## threefold-coordinated Ga atom with one dangling bond and three N neighbours, near the interface between HfO2 and GaN(0001), 0.7 Å into the GaN from interface 1, the Ga face, (0001), of GaN against HfO2, total charge 0, reaction: Ga• + H2O → Ga-OH + H
r²SCAN results
remark: one path at one site in one model; the end was held apart, and is no minimum; the released atom ends up bonded, not free; not checked against measurements
final-state energy, EFS, with the bare neutral dangling bond and H2O in the gas phase as the energy zero: 0.21 eV